Computed values

According to r²SCAN+rVV10, a nanosheet of rhombohedral Ti₂Te₂P (space group #166) (1 layer) has an electronic DOS in a window of about ±0.2 eV centered on the Fermi energy of 0.404 states/eV per atom. At the PW91 level, In2CO (space group P3m1) shows an electronic DOS in a window of about ±0.2 eV centered on the Fermi energy of 0.201 states/eV per atom. According to PBE, Cd substituting for Mg in MgZnSiGeO6 (space group R3) (1 in 4) has a calculated max. energy gap near E_F of 3.029 eV and a calculated E_gap (HOMO-LUMO) of 3.029 eV. According to PBE, a neutral In vacancy in hexagonal indium manganese iron oxide In₂MnFeO₆ (space group #187) (30-atom cell) has an electronic DOS in a window of about ±0.4 eV centered on the Fermi energy of 0.249 states/eV per atom, a total magnetization of the cell of 21.49 μB and a largest single-site spin moment (m_max) of 3.334 μB.